Calculated properties

According to MACE-MPA-0 (machine-learned potential), Cd2SnGeO6 (space group R3) has a shear modulus (Hill average) of 74.52 GPa, a Young's modulus (Hill average) of 192.3 GPa, an elastic constant C11 of 298.2 GPa, an elastic constant C12 of 133.2 GPa, an elastic constant C13 of 91.95 GPa and an elastic constant C33 of 192.2 GPa.
According to MACE-MPA-0 (machine-learned potential), Hg2Mg3ZnSe6 (space group P1) has a shear modulus (Hill average) of 16.83 GPa, a Young's modulus (Hill average) of 44.82 GPa, a highest zone-centre vibration of the computed cell of 263.1 cm⁻¹ and an energy of mixing from HgZn2Se3 and HgMg2Se3 in the Imm2 structure of 4.234 meV/atom.
According to GFN1-xTB (tight binding), Ga3AlSbPAs2 (space group Pm) has a shear modulus (Hill average) of 29.02 GPa, a Young's modulus (Hill average) of 75.23 GPa and a highest zone-centre vibration of the computed cell of 365.2 cm⁻¹.
According to EAM (force field), CoNi2Cu2 (space group I4/mmm) has a shear modulus (Hill average) of 72.59 GPa, a Young's modulus (Hill average) of 188.3 GPa, an elastic constant C11 of 279.1 GPa, an elastic constant C12 of 61.83 GPa, an elastic constant C13 of 125.8 GPa and an elastic constant C33 of 205.1 GPa.
At the MACE-MPA-0+D3(BJ) (machine-learned potential) level, HfZr3O8 (space group P1) shows a shear modulus (Hill average) of 99.29 GPa, a Young's modulus (Hill average) of 257.3 GPa, a highest zone-centre vibration of the computed cell of 685.8 cm⁻¹, an energy of mixing from ZrO2 and HfO2 in the Pca21 structure of 1.614 meV/atom, a Poisson's ratio (Hill average) of 0.296 and a longitudinal speed of sound in a polycrystal of 6.997 km/s.
According to MACE-MPA-0 (machine-learned potential), Ag5CuSn2 (space group Pm) has a shear modulus (Hill average) of 17.29 GPa, a Young's modulus (Hill average) of 47.80 GPa and a Poisson's ratio (Hill average) of 0.383.
At the PET-MAD-S 1.6 (machine-learned potential) level, ZrTiPb2 (space group Pmma) (remark: doubtful) shows a shear modulus (Hill average) of 34.20 GPa, a Young's modulus (Hill average) of 90.19 GPa and a Poisson's ratio (Hill average) of 0.319.
According to PET-MAD-S 1.6 (machine-learned potential), SiGe4C7 (space group Cm) has a shear modulus (Hill average) of 60.58 GPa, a Young's modulus (Hill average) of 155.8 GPa, a highest zone-centre vibration of the computed cell of 1586 cm⁻¹, a Poisson's ratio (Hill average) of 0.286, a longitudinal speed of sound in a polycrystal of 6.615 km/s and a transverse speed of sound in a polycrystal of 3.621 km/s.